DFT results

[r2SCAN meta-GGA] Nb14IrGa (space group Cmmm): CIELAB lightness L* = 83, colour parameter a* = 1, CIE b* = 6, CIELAB chroma = 6